Calculated properties

Cu2O5S in C2/m, monoclinic, P_O center (site 3 of 4), on 1 of 20 sublattice sites | SOGGA (remark: doubtful: it includes the strain energy of another functional's geometry) | substitution energy: 2.25 eV
diplatinum silicide in I4/mmm, tetragonal, Sn_Pt center, on 1 of 16 sublattice sites | r2SCAN | lattice constant a: 3.962 Å | lattice constant c: 6.052 Å | mean distance from the doped site to its 10 nearest neighbours: 2.767 Å | change in volume per atom: 2.521 %
rubidium cobalt fluoride in P4/mmm, tetragonal, Cu_Co center, on 1 of 6 sublattice sites | PBEsol | density of states within about 0.4 eV of the Fermi level: 0.684 states/eV per atom | spin polarisation near the Fermi level: -21.35 % | net spin moment of the cell: 3.632 μB | largest spin moment on one atom: 2.675 μB
C3Mo2V2 in C2/m, monoclinic | PET-MAD-S 1.6 (machine-learned potential) | energy of formation: -0.40 eV/atom
K2HSBr in P21/m, neutral S interstitial, 40-atom cell | HSE06 | largest shift of a host atom: 0.854 Å
Cu2O4ScY in P-3m1, trigonal, Ni_Cu center, on 1 of 8 sublattice sites | r2SCAN (remark: doubtful: it includes the strain energy of another functional's geometry) | substitution energy: 0.81 eV
(010) Ag2GeS2Te surface in Imm2, orthorhombic, 11.9 Å thick film | r2SCAN+D3(BJ) | surface energy: 0.41 J/m2
NbPd4 in I4/m, tetragonal | r2SCAN | density of states within about 0.2 eV of the Fermi level: 0.708 states/eV per atom
ZrVMn4 in F-43m | r2SCAN (remark: doubtful) | lattice constant a: 6.958 Å
L12 Au3Cu, Lu_Au center, on 1 of 24 sublattice sites | HSE06 | density of states within about 0.4 eV of the Fermi level: 0.260 states/eV per atom
GeTaTi in I4/mmm, tetragonal | PBEsol | bulk modulus: 158 GPa
CsK2Sb in Fm-3m, Rb substituting for Cs, 1 in 8 | HSE06 | substitution energy: 0.05 eV
(10-10) AsHfOs surface in P-62m, hexagonal, 22.5 Å thick film | PBEsol (remark: doubtful: the cells may differ in a second way, such as a distortion that only some of them made, so their differences needn't come from the stated change) | mean distance to the nearest neighbour: 2.569 Å
GaNSc2Y in P4/mmm, tetragonal, neutral Y_Sc center, supercell size: 30 atoms, reference: pure elements | r2SCAN+D3(BJ)-ATM | defect formation energy: 0.40 eV
PtTeY2, (11-20) surface slab, ~10 Å thick, indexed on the ordered crystal's axes | HSEsol+SOC | work function: 3.45 eV
(11-20) CaSSeY surface in R3m, rhombohedral, 9.9 Å thick film | HSE06 | work function: 2.30 eV